Calculated properties

hybrid DFT (HSE06) run on Nb2IrCo3 in P63/mmc, (10-10) surface, 12.3 Å film finished: average DOS within approximately ±0.2 eV of the Fermi level = 0.661 states/eV per atom
PBEsol+D3(BJ) run on ZnBr2 in I-42d, Cd_Zn, substitution level 1/10 (remark: doubtful: it includes the strain energy of another functional's geometry) finished: substitutional energy = 0.15 eV
GAM run on Cs2GeCl3Br in Fmm2 finished: volume = 37.4 Å3/atom
HSE12s run on Zr3Cr2N5 in C2/m, (100) surface, 17.5 Å film finished: calculated VBM–CBM gap = 0.00 eV